Hf5Si3 (space group No. 193) | DFT-r2SCAN | reflectance at a wavelength of 450 nm 50 % | reflectance at a wavelength of 550 nm 53 % | reflectance at a wavelength of 633 nm 53 % | reflectance at a wavelength of 650 nm 52 %
YPdAu (space group No. 107) | DFT-r2SCAN | reflectance at a wavelength of 450 nm 40 % | reflectance at a wavelength of 550 nm 34 % | reflectance at a wavelength of 633 nm 41 % | reflectance at a wavelength of 650 nm 44 %